Relaxed structures from a DFT study of interstitial Ta in GaAl7N8 (Cm)

They can include metastable forms and reference structures, such as a clean host or a free molecule. Learned potentials proposed many of the starting structures, and made any amorphous part.

A periodic cell (Al28Ga4N32Ta, charge +2, net moment 1 μB), relaxed in HSE06 with forces of up to 0.17 eV/Å left:
65
Lattice="-5.0094 -6.2314 -5.3961 5.0094 -6.2314 5.3961 -5.0098 -6.2314 5.3975" pbc="T T T"
Al -4.98 -7.773 -2.709
Al -2.432 -9.297 -1.767
N -4.479 -6.232 -1.785
Al -2.556 -6.232 -1.768
Al -2.432 -3.167 -1.767
N -4.315 -9.194 -1.713
N -6.91 -12.464 0.01
Ga -0.024 -12.464 0.023
N -7 -9.371 -0.011
Al 0.003 -9.356 0.04
Ga -5.081 -9.329 0.034
N -1.897 -9.344 0.018
N -1.898 -3.121 0.018
Al 0.003 -3.109 0.04
N -2.284 -6.232 0.101
N -4.401 -10.912 0.844
Al -7.52 -10.927 0.919
Al -2.505 -10.901 0.885
N 0.621 -10.893 0.921
Al -2.696 -7.903 0.876
Al -2.696 -4.561 0.876
N 0.621 -1.572 0.921
N -4.538 -7.772 0.985
N 0.645 -7.941 1.086
N 0.645 -4.524 1.086
Ta -0.723 -6.233 1.449
Al -4.995 -14.046 2.61
Al -4.995 -10.882 2.61
N -1.846 -14.083 2.66
N -6.885 -13.984 2.716
N -6.885 -10.944 2.716
Al 0.029 -10.924 2.687
N -1.846 -10.845 2.661
N -1.851 -7.77 2.658
N -1.851 -4.695 2.657
Al -5.052 -7.792 2.769
Al 0.148 -8.019 2.882
Al 0.148 -4.446 2.882
N -4.165 -12.464 3.174
Al -2.297 -12.464 3.447
N 0.54 -6.232 3.527
N -4.421 -15.556 3.611
Al -2.52 -15.574 3.584
N -4.421 -9.372 3.611
Al -2.52 -9.354 3.584
N -4.399 -6.232 3.586
Al 2.488 -6.232 3.603
N 0.694 -9.502 3.683
Al -2.532 -6.232 3.659
Ga -4.432 -12.464 4.939
N -2.041 -12.464 5.371
Al -0.029 -12.464 5.422
Ga -0.071 -9.367 5.43
N -1.991 -9.325 5.385
Al -0.01 -6.232 5.386
N 3.033 -6.232 5.396
N 0.609 -7.784 6.24
Al -2.484 -14.066 6.349
Al -2.485 -10.861 6.349
Al -2.511 -7.769 6.315
Al 2.504 -7.795 6.281
N 0.471 -10.925 6.382
N -1.93 -14.032 8.148
N -1.93 -10.895 8.148
Al -0.043 -10.905 8.166

A periodic cell (Al28Ga4N32Ta, charge +5), relaxed in DD-RSH-CAM with forces of up to 0.32 eV/Å left:
65
Lattice="-5.0094 -6.2314 -5.3961 5.0094 -6.2314 5.3961 -5.0098 -6.2314 5.3975" pbc="T T T"
Al -4.125 -7.656 -2.623
N -4.383 -9.348 -1.916
Al -2.491 -3.116 -1.8
Al -2.346 -9.348 -1.703
N -4.311 -6.129 -1.736
Al -2.409 -6.058 -1.72
N -1.955 -12.493 0.046
Ga -0.014 -12.479 0.033
N -6.944 -12.399 -0.048
Al -5.068 -12.403 -0.036
N -7.01 -9.348 0
Ga -5.063 -9.348 -0.017
N -1.955 -6.203 0.046
Ga -0.014 -6.217 0.033
N -1.925 -9.348 0.064
Al -0.046 -9.348 0.099
N -2.041 -3.116 0.144
Al -7.529 -10.886 0.929
N -4.407 -10.932 0.869
Al -2.524 -10.916 0.901
N 0.611 -10.897 0.928
N -4.407 -7.764 0.869
Al -2.524 -7.78 0.901
N 0.611 -7.798 0.928
Al -2.796 -4.8 0.859
N 0.631 -4.573 0.953
N 0.631 -1.66 0.953
Ta -0.995 -3.116 1.807
N -2.029 -14.145 2.643
N -2.029 -4.55 2.643
N -7.096 -13.963 2.73
Al -5.109 -13.977 2.744
N -1.87 -10.969 2.669
N -6.863 -10.851 2.705
Al -4.98 -10.89 2.656
Al 0.017 -10.915 2.693
Al -4.98 -7.805 2.656
Al 0.017 -7.78 2.693
N -1.87 -7.727 2.669
Al 0.884 -4.808 2.773
Al -2.397 -9.348 3.384
N -4.29 -9.348 3.453
N -4.647 -15.579 3.624
N -4.427 -12.457 3.567
Al -2.521 -12.478 3.573
N 0.603 -9.348 3.565
N -4.427 -6.239 3.567
Al -2.521 -6.218 3.573
Al 2.6 -6.406 3.676
N 0.698 -6.335 3.66
Al -2.798 -15.579 3.758
Al -4.131 -9.348 5.221
N -1.935 -12.528 5.348
N -2.122 -9.348 5.323
Ga -0.07 -9.348 5.342
Al -0.058 -12.524 5.361
Al -2.345 -10.985 6.237
Al -2.345 -7.71 6.237
Al -2.52 -14.041 6.325
N 0.372 -10.949 6.329
N 0.372 -7.747 6.329
Al 2.214 -7.664 6.255
N -1.854 -14.076 8.101
N -2.087 -10.964 8.126
Al -0.1 -10.95 8.14

A periodic cell (Al28Ga4N32Ta, charge +4, net moment 1 μB), relaxed in DD-RSH-CAM:
65
Lattice="-5.0094 -6.2314 -5.3961 5.0094 -6.2314 5.3961 -5.0098 -6.2314 5.3975" pbc="T T T"
Al -5.009 -7.755 -2.587
N -4.36 -9.324 -1.784
Al -2.461 -3.087 -1.783
Al -2.476 -9.318 -1.73
N -4.396 -6.195 -1.737
Al -2.505 -6.199 -1.722
Ta -4.431 -12.455 0.018
N -2.198 -12.441 0.022
N -6.94 -9.356 0.032
Ga -5.011 -9.272 0.03
Al -4.982 -6.241 0.05
N -1.906 -3.12 0.024
Al -0.012 -3.096 0.031
Ga -0.008 -12.428 0.055
N -1.854 -9.302 0.061
N -1.898 -6.22 0.058
N 0.679 -7.8 0.84
Al -7.501 -10.885 0.948
Al -2.472 -7.755 0.93
Al -2.438 -4.683 0.94
N 0.652 -4.587 0.915
N 0.604 -10.864 0.965
N -4.35 -10.787 1.041
Al -2.416 -10.784 0.993
N -4.35 -7.737 0.979
N 0.513 -1.558 0.988
Al 0.183 -7.77 2.55
N -6.934 -10.897 2.735
Al -5.017 -7.779 2.716
N -1.872 -4.616 2.725
Al 0.021 -4.575 2.672
N -6.905 -13.987 2.789
Al -5.012 -14.015 2.818
N -1.871 -14.005 2.786
Al -5.06 -10.884 2.776
N -1.864 -10.9 2.751
Al 0.029 -10.889 2.759
N -1.857 -7.752 2.835
N 0.687 -6.182 3.45
Al 2.63 -6.187 3.483
N -4.394 -15.576 3.634
Al -2.5 -15.547 3.643
Al -2.478 -12.454 3.64
N -4.371 -12.429 3.564
Al -2.644 -9.465 3.562
N -4.463 -9.322 3.639
N 0.604 -9.264 3.619
N -4.479 -6.202 3.61
Al -2.635 -6.054 3.557
Al -1.227 -7.769 4.552
Al -4.967 -15.57 5.408
Ga -4.97 -12.416 5.398
N -1.873 -12.414 5.431
N -1.915 -9.226 5.397
N -1.911 -6.282 5.401
Ga 0.209 -9.504 5.501
Al -2.451 -14.001 6.279
Al -2.481 -10.874 6.321
N 0.683 -11.013 6.407
N 0.693 -7.874 6.445
Al 2.639 -7.867 6.417
Al -2.655 -7.755 6.526
N -1.894 -14.011 8.091
Al -0.002 -10.855 8.136
N -1.87 -10.828 8.096

A periodic cell (Al28Ga4N32Ta, charge +3, net moment 2 μB), relaxed in DD-RSH-CAM with forces of up to 0.28 eV/Å left:
65
Lattice="-5.0094 -6.2314 -5.3961 5.0094 -6.2314 5.3961 -5.0098 -6.2314 5.3975" pbc="T T T"
Al -4.12 -7.671 -2.614
N -4.392 -9.377 -1.886
Al -2.445 -9.449 -1.734
N -4.324 -6.135 -1.731
Al -2.416 -6.063 -1.711
N -6.955 -12.393 -0.04
Al -5.092 -12.418 -0.005
N -1.946 -9.357 0.043
N -7.012 -9.346 -0.001
Ga -5.069 -9.338 -0.012
Ga -0.025 -6.218 0.027
Al -0.054 -9.357 0.06
N -1.958 -6.209 0.055
N -2.205 -3.09 0.081
Al -7.555 -10.881 0.92
N -4.428 -10.934 0.883
Al -2.54 -10.923 0.899
N 0.582 -10.897 0.923
N -4.428 -7.762 0.884
Al -2.541 -7.785 0.894
N 0.589 -7.812 0.922
Al -2.703 -4.74 0.887
N 0.727 -1.579 0.914
N 0.617 -4.609 0.967
Ta -0.884 -2.918 1.692
N -2.199 -14.085 2.641
N -1.897 -10.972 2.669
Al -5.016 -10.884 2.665
Al -0.012 -10.934 2.687
N -6.899 -10.84 2.701
Al -5.021 -7.794 2.669
Al -0.013 -7.818 2.687
N -1.893 -7.748 2.67
N -1.911 -4.611 2.68
N -7.103 -13.991 2.759
Al -5.098 -14.013 2.765
Al 0.125 -4.853 2.8
Al -2.411 -9.362 3.408
N -4.314 -9.344 3.459
N -4.58 -15.6 3.63
Al -2.56 -12.492 3.571
N -4.477 -12.444 3.571
N 0.548 -9.367 3.551
Al 2.469 -9.324 3.615
N -4.415 -6.25 3.565
Al 2.51 -6.302 3.613
Al -2.531 -6.22 3.573
Al -2.711 -15.577 3.694
N 0.613 -6.337 3.655
Al -4.141 -9.353 5.236
N -2.133 -9.381 5.341
N -1.954 -12.506 5.364
Al -0.062 -12.498 5.383
Ga -0.062 -9.394 5.362
N 3.007 -6.251 5.404
Ga 4.963 -6.24 5.4
Al -2.32 -7.72 6.249
Al 2.175 -7.68 6.245
Al -2.536 -14.038 6.313
Al -2.45 -11.005 6.337
N 0.449 -10.964 6.34
N 0.303 -7.757 6.328
N -1.907 -14.042 8.099
N -1.949 -10.964 8.123
Al -0.069 -10.947 8.132

A periodic cell (Al28Ga4N32Ta, charge +2, net moment 3 μB), relaxed in DD-RSH-CAM with forces of up to 0.20 eV/Å left:
65
Lattice="-5.0094 -6.2314 -5.3961 5.0094 -6.2314 5.3961 -5.0098 -6.2314 5.3975" pbc="T T T"
Al -4.119 -7.678 -2.628
N -4.367 -9.391 -1.872
Al -2.436 -9.452 -1.731
N -4.319 -6.14 -1.734
Al -2.412 -6.068 -1.71
N -6.946 -12.38 -0.049
Al -5.089 -12.412 -0.008
N -7.015 -9.343 -0.014
Ga -5.068 -9.339 -0.024
Ga -0.029 -6.202 0.038
N -1.944 -9.357 0.052
Al -0.054 -9.359 0.059
N -1.966 -6.198 0.062
N -2.307 -3.082 0.058
Al -7.557 -10.878 0.909
N -4.428 -10.932 0.892
Al -2.54 -10.93 0.902
N 0.58 -10.895 0.92
N -4.428 -7.766 0.888
Al -2.541 -7.78 0.895
N 0.587 -7.812 0.919
Al -2.697 -4.706 0.896
N 0.785 -1.537 0.893
N 0.648 -4.624 0.978
Ta -0.828 -2.912 1.678
N -2.291 -14.067 2.643
N -1.9 -10.972 2.67
Al -5.021 -10.878 2.672
Al -0.016 -10.942 2.682
N -6.906 -10.842 2.693
Al -5.023 -7.798 2.674
Al -0.019 -7.817 2.682
N -1.898 -7.749 2.67
N -1.922 -4.624 2.686
N -7.091 -13.994 2.768
Al -5.065 -14.013 2.77
Al 0.111 -4.856 2.802
Al -2.405 -9.364 3.418
N 0.529 -9.371 3.53
N -4.309 -9.344 3.467
N -4.586 -15.612 3.637
Al -2.568 -12.498 3.57
N -4.492 -12.43 3.584
Al 2.457 -9.326 3.617
N -4.42 -6.257 3.564
Al 2.511 -6.306 3.617
Al -2.535 -6.212 3.57
Al -2.704 -15.571 3.658
N 0.615 -6.342 3.654
N -2.123 -9.386 5.344
Al -4.132 -9.341 5.252
N -1.949 -12.508 5.365
Al -0.059 -12.502 5.382
Ga -0.026 -9.398 5.362
N 2.997 -6.258 5.408
Ga 4.963 -6.253 5.406
Al -2.283 -7.713 6.25
Al -2.536 -14.038 6.303
Al -2.439 -11.008 6.343
N 0.443 -10.978 6.346
N 0.268 -7.747 6.324
Al 2.166 -7.712 6.263
N -1.911 -14.045 8.091
N -1.938 -10.97 8.13
Al -0.066 -10.954 8.136

A periodic cell (Al28Ga4N32Ta, charge +1, net moment 2 μB), relaxed in DD-RSH-CAM:
65
Lattice="-5.0094 -6.2314 -5.3961 5.0094 -6.2314 5.3961 -5.0098 -6.2314 5.3975" pbc="T T T"
Al -4.983 -7.776 -2.714
Al -2.434 -9.299 -1.766
N -4.485 -6.232 -1.811
Al -2.56 -6.232 -1.769
Al -2.434 -3.165 -1.766
N -4.314 -9.197 -1.719
N -6.913 -12.464 0.009
N -1.972 -12.464 0.003
Ga -0.019 -12.464 0.019
N -6.994 -9.368 -0.008
Ga -5.076 -9.329 0.028
N -1.902 -9.345 0.024
Al -4.95 -6.232 0.037
N -1.902 -3.12 0.024
Al 0.004 -9.345 0.051
N -2.42 -6.232 0.081
Al 0.004 -3.12 0.051
N -4.401 -10.914 0.837
Al -7.523 -10.92 0.914
Al -2.506 -10.903 0.89
N 0.619 -10.897 0.916
Al -2.689 -7.884 0.888
Al -2.689 -4.581 0.888
N 0.619 -1.568 0.916
N -4.536 -7.798 1.002
N 0.675 -7.975 1.094
N 0.675 -4.489 1.094
Ta -0.709 -6.232 1.457
Al -4.987 -14.045 2.599
Al -4.987 -10.883 2.599
N -1.846 -14.081 2.666
N -6.879 -13.986 2.71
N -6.879 -10.942 2.71
Al 0.027 -10.92 2.682
N -1.846 -10.847 2.666
N -1.863 -7.788 2.685
N -1.864 -4.677 2.685
Al -5.049 -7.797 2.774
Al 0.132 -8.022 2.863
Al 0.132 -4.443 2.862
N -4.138 -12.464 3.139
Al -2.289 -12.464 3.481
N 0.553 -6.232 3.534
Al -2.522 -15.572 3.593
N -4.424 -15.548 3.616
N -4.424 -9.38 3.616
Al -2.522 -9.355 3.593
N -4.398 -6.232 3.583
Al -2.528 -6.232 3.645
Al 2.488 -6.232 3.606
N 0.695 -9.499 3.677
Ga -4.565 -12.464 4.872
N -1.98 -12.464 5.383
Ga -0.067 -9.367 5.424
N -1.985 -9.328 5.388
Al -0.009 -6.232 5.378
N 0.609 -7.782 6.233
Al -2.483 -14.049 6.347
Al -2.483 -10.879 6.347
Al -2.513 -7.776 6.31
Al 2.503 -7.793 6.287
N 0.473 -10.898 6.399
N -1.92 -14.031 8.156
N -1.92 -10.897 8.156
Al -0.04 -10.9 8.17

A periodic cell (Al28Ga4N32Ta, net moment 1 μB), relaxed in DD-RSH-CAM with forces of up to 0.52 eV/Å left:
65
Lattice="-5.0094 -6.2314 -5.3961 5.0094 -6.2314 5.3961 -5.0098 -6.2314 5.3975" pbc="T T T"
Al -4.997 -7.758 -2.576
Al -2.11 -3.113 -1.966
N -4.345 -9.344 -1.825
Al -2.46 -9.344 -1.82
N -4.391 -6.18 -1.772
Al -2.499 -6.234 -1.81
N -1.895 -12.398 -0.049
N -6.957 -9.344 0.033
Ga -5.008 -9.344 0.004
N -1.895 -9.344 -0.02
Al 0.01 -9.344 0.012
N -1.895 -6.29 -0.049
N -1.832 -3.112 0.024
Al -2.511 -10.899 0.849
Al -2.511 -7.789 0.849
N -4.394 -10.964 0.854
Al -7.521 -10.911 0.898
N 0.616 -10.852 0.929
N 0.616 -7.837 0.929
N -4.394 -7.725 0.854
Al -2.19 -4.796 1.013
N 0.401 -4.753 1.013
N 0.404 -1.473 1.013
N -6.856 -11.006 2.638
Al -5.02 -11.01 2.601
Al -5.02 -7.679 2.601
N -6.91 -14.024 2.656
Al -4.967 -14.031 2.668
N -1.94 -10.861 2.673
Al 0.036 -10.846 2.739
N -1.94 -7.827 2.673
Al 0.036 -7.843 2.738
N -1.836 -14.008 2.84
N -1.836 -4.68 2.841
Al 0.012 -4.699 2.821
Al -2.85 -9.344 3.348
N 1.007 -9.344 3.334
N -4.705 -9.344 3.418
N -4.413 -15.576 3.605
Al -2.507 -15.576 3.639
N -4.365 -12.466 3.564
Al -2.486 -12.432 3.619
Al -2.486 -6.256 3.619
N 0.618 -6.278 3.624
N -4.365 -6.223 3.564
Al 2.511 -6.223 3.587
Ga -1.201 -9.35 5.122
N -2.949 -9.345 5.33
Ga -5.003 -18.606 5.368
Ga -5.004 -12.546 5.368
N -1.937 -12.416 5.426
Al 0.017 -12.332 5.414
Al -4.859 -9.344 5.413
Ta 0.966 -9.345 5.352
Al 0.017 -6.356 5.415
N -1.937 -6.273 5.426
Al -2.512 -14.01 6.294
Al -2.732 -10.995 6.364
Al -2.729 -7.695 6.362
Al 2.818 -7.661 6.409
N 0.957 -11.077 6.456
N 0.956 -7.612 6.455
N -1.847 -13.914 8.034
N -1.902 -10.896 8.052
Al 0.043 -10.889 8.064

A periodic cell (Al28Ga4N32Ta, charge -1), relaxed in DD-RSH-CAM:
65
Lattice="-5.0094 -6.2314 -5.3961 5.0094 -6.2314 5.3961 -5.0098 -6.2314 5.3975" pbc="T T T"
Al -4.994 -7.752 -2.581
Al -2.132 -3.113 -1.964
N -4.35 -9.344 -1.83
Al -2.467 -9.345 -1.822
N -4.391 -6.177 -1.776
Al -2.498 -6.225 -1.807
N -1.881 -12.386 -0.058
N -1.881 -6.303 -0.058
N -6.961 -12.494 0.029
N -6.962 -9.344 0.031
Ga -5.013 -9.344 0.001
N -1.9 -9.345 -0.022
Al 0.009 -9.344 0.01
N -1.834 -3.113 0.009
N -4.4 -10.964 0.838
N -4.4 -7.725 0.838
Al -7.525 -10.905 0.908
Al -2.517 -10.902 0.851
N 0.614 -10.846 0.936
Al -2.517 -7.787 0.851
N 0.613 -7.843 0.936
Al -2.163 -4.799 0.999
N 0.38 -4.767 1.003
N 0.381 -1.459 1.003
Al -4.987 -14.063 2.607
N -6.835 -11.004 2.639
Al -4.994 -11 2.601
Al -4.994 -7.689 2.601
N -6.939 -14.011 2.665
N -1.943 -10.876 2.665
N -1.943 -7.813 2.665
N -1.829 -14.015 2.838
Al 0.021 -10.824 2.768
Al 0.021 -7.865 2.768
N -1.829 -4.674 2.838
Al 0.016 -4.705 2.816
N 1.032 -9.345 3.31
N -4.652 -9.344 3.409
Al -2.761 -9.344 3.427
N -4.369 -12.487 3.545
N -4.37 -6.202 3.545
N -4.415 -15.576 3.599
Al -2.511 -15.576 3.633
Al -2.494 -12.442 3.609
N 0.618 -6.281 3.62
Al -2.494 -6.247 3.609
Al 2.512 -6.232 3.589
Ga -4.997 -18.584 5.351
Ga -4.997 -12.567 5.351
N -1.952 -12.427 5.425
Al 0.011 -12.322 5.406
Al -4.869 -9.344 5.399
N -2.985 -9.345 5.357
Ga -1.209 -9.345 5.351
Ta 0.923 -9.345 5.376
Al 0.011 -6.366 5.406
Al -2.516 -14.016 6.304
N 1.003 -11.121 6.444
Al -2.748 -11.001 6.364
Al -2.748 -7.688 6.364
Al 2.845 -7.659 6.395
N 1.002 -7.568 6.443
N -1.826 -13.917 8.036
Al 0.022 -10.858 8.003
N -1.93 -10.909 8.061

A periodic cell (Al28Ga4N32Ta, charge -2, net moment 1 μB), relaxed in DD-RSH-CAM:
65
Lattice="-5.0094 -6.2314 -5.3961 5.0094 -6.2314 5.3961 -5.0098 -6.2314 5.3975" pbc="T T T"
Al -4.982 -7.747 -2.589
Al -2.12 -3.113 -1.933
N -4.35 -9.344 -1.833
Al -2.47 -9.345 -1.821
N -4.395 -6.173 -1.775
Al -2.501 -6.209 -1.812
N -1.883 -6.28 -0.065
N -6.98 -9.345 0.022
Ga -5.032 -9.344 -0.01
N -1.911 -9.344 -0.022
Al -0.002 -9.345 0.027
N -1.762 -3.113 -0.019
N -4.418 -10.959 0.821
Al -2.537 -10.924 0.827
Al -2.537 -7.765 0.827
N -4.418 -7.73 0.821
Al -7.537 -10.902 0.915
N 0.6 -10.836 0.963
N 0.6 -7.853 0.963
Al -2.179 -4.776 1.008
N 0.417 -4.77 1.008
N 0.418 -1.456 1.008
Al -4.998 -14.059 2.617
N -6.823 -10.997 2.633
Al -4.981 -10.999 2.598
N -1.983 -10.925 2.616
N -1.983 -7.764 2.616
Al -4.981 -7.69 2.598
N -6.939 -14.008 2.679
N -1.819 -14.02 2.84
Al -0.011 -10.793 2.819
Al -0.011 -7.896 2.819
N -1.819 -4.669 2.841
Al 0.027 -4.71 2.808
N -4.614 -9.344 3.389
Al -2.728 -9.344 3.386
N 1.065 -9.344 3.374
N -4.423 -15.576 3.612
Al -2.519 -15.576 3.615
N -4.383 -12.49 3.565
Al -2.51 -12.453 3.598
N 0.615 -6.285 3.622
N -4.383 -6.199 3.565
Al -2.51 -6.235 3.598
Al 2.509 -6.249 3.584
Ga -1.177 -9.346 5.149
N 3.126 -6.178 5.332
Ga -4.996 -18.59 5.378
Ga -4.996 -12.563 5.378
N -1.962 -12.433 5.418
Al -0.007 -12.325 5.4
Al -4.836 -9.344 5.392
N -2.967 -9.345 5.375
Al -0.007 -6.363 5.4
N -1.962 -6.256 5.418
Ta 0.959 -9.345 5.474
Al -2.528 -14.019 6.311
Al -2.701 -10.966 6.356
Al -2.7 -7.723 6.355
Al 2.829 -7.681 6.404
N 0.987 -11.171 6.469
N 0.986 -7.519 6.469
N -1.814 -13.923 8.03
Al 0.011 -10.861 8.013
N -1.93 -10.913 8.076

A periodic cell (Al28Ga4N32Ta, charge -3, net moment 2 μB), relaxed in DD-RSH-CAM with forces of up to 0.11 eV/Å left:
65
Lattice="-5.0094 -6.2314 -5.3961 5.0094 -6.2314 5.3961 -5.0098 -6.2314 5.3975" pbc="T T T"
Al -4.97 -7.746 -2.597
Al -2.165 -3.113 -1.909
N -4.345 -9.344 -1.838
Al -2.461 -9.345 -1.821
N -4.39 -6.179 -1.779
Al -2.493 -6.213 -1.82
N -1.867 -6.287 -0.079
N -6.981 -12.478 0.019
N -6.99 -9.344 0.013
Ga -5.05 -9.345 -0.021
N -1.93 -9.345 -0.007
N -1.777 -3.113 -0.005
Al -0.019 -9.344 0.086
N -4.438 -10.946 0.813
Al -2.559 -10.939 0.815
Al -2.559 -7.75 0.815
N -4.438 -7.743 0.814
Al -7.543 -10.896 0.917
N 0.597 -10.843 0.998
N 0.597 -7.846 0.998
Al -2.161 -4.796 1.018
N 0.427 -4.769 0.998
N 0.427 -1.458 0.998
N -3.989 -13.655 1.061
N -3.989 -5.034 1.062
Al -4.976 -14.149 2.572
N -6.829 -10.986 2.639
Al -4.984 -11.008 2.599
N -2.014 -10.957 2.593
Al -4.984 -7.681 2.599
N -2.014 -7.732 2.593
N -6.939 -14.012 2.675
N -1.802 -14.013 2.848
Al -0.022 -10.786 2.844
Al -0.022 -7.903 2.844
N -1.802 -4.676 2.848
Al 0.04 -4.712 2.799
Al -2.727 -9.345 3.344
N -4.61 -9.344 3.392
N 1.035 -9.345 3.426
Al -2.543 -15.576 3.586
N -4.394 -12.513 3.555
Al -2.528 -12.466 3.591
N 0.619 -6.278 3.618
N -4.394 -6.176 3.555
Al -2.528 -6.223 3.591
Al 2.517 -6.245 3.576
N -4.429 -15.576 3.728
Ga -1.14 -9.345 5.007
N 3.143 -6.17 5.317
Ga -4.983 -18.577 5.371
Ga -4.983 -12.575 5.37
N -1.971 -12.442 5.416
Al -0.014 -12.335 5.388
Al -4.819 -9.344 5.387
N -2.94 -9.345 5.384
Al -0.014 -6.354 5.388
Ta 0.958 -9.345 5.654
Al -2.534 -14.025 6.313
Al -2.67 -10.948 6.342
Al -2.67 -7.741 6.342
Al 2.848 -7.661 6.414
N -1.82 -13.935 8.035
Al 0.034 -10.771 7.968
N -1.929 -10.909 8.071

A periodic cell (Al28Ga4N32Ta, charge -3), relaxed in DD-RSH-CAM with forces of up to 0.11 eV/Å left:
65
Lattice="-5.0094 -6.2314 -5.3961 5.0094 -6.2314 5.3961 -5.0098 -6.2314 5.3975" pbc="T T T"
Al -4.966 -7.733 -2.59
Al -2.131 -3.113 -1.864
N -4.348 -9.344 -1.84
Al -2.474 -9.345 -1.836
N -4.404 -6.152 -1.777
Al -2.511 -6.182 -1.829
N -1.875 -6.268 -0.095
N -6.989 -12.474 0.018
N -6.991 -9.344 0.026
Ga -5.05 -9.345 -0.022
N -1.928 -9.345 -0.032
Al -0.014 -9.345 0.049
N -1.72 -3.113 0.025
N -4.451 -10.968 0.795
Al -2.574 -10.956 0.781
N -4.451 -7.721 0.795
Al -2.574 -7.733 0.781
Al -7.545 -10.895 0.929
N 0.592 -10.818 0.997
N 0.592 -7.871 0.997
Al -2.13 -4.786 1.014
N 0.438 -4.78 1.008
N 0.438 -1.446 1.008
N -3.984 -13.721 1.102
N -3.984 -4.968 1.102
N -2.069 -11.022 2.537
N -2.069 -7.667 2.537
Al -5.015 -14.078 2.619
N -6.813 -10.973 2.639
Al -4.963 -10.997 2.598
Al -4.963 -7.692 2.598
N -6.944 -13.998 2.681
Al 0.043 -4.724 2.806
N -1.801 -14.031 2.85
Al -0.08 -10.73 2.873
Al -0.08 -7.959 2.873
N -1.801 -4.658 2.85
Al -2.672 -9.345 3.272
N -4.567 -9.345 3.382
N 1.08 -9.344 3.531
N -4.41 -15.576 3.633
Al -2.51 -15.576 3.621
N -4.407 -12.513 3.574
Al -2.537 -12.479 3.586
N 0.605 -6.306 3.619
Al 2.498 -6.275 3.568
N -4.407 -6.176 3.574
Al -2.537 -6.21 3.586
Ga -1.118 -9.345 4.886
N 3.134 -6.189 5.301
Ga -4.988 -18.574 5.396
Ga -4.988 -12.578 5.396
N -1.979 -12.446 5.414
Al -0.025 -12.295 5.389
Al -4.78 -9.344 5.394
N -2.916 -9.345 5.42
Al -0.025 -6.394 5.389
Ta 0.954 -9.344 5.664
Al -2.535 -14.025 6.325
Al -2.654 -10.938 6.334
Al -2.654 -7.751 6.334
Al 2.879 -7.671 6.41
N -1.804 -13.948 8.035
Al -0.005 -10.842 8.015
N -1.935 -10.923 8.078
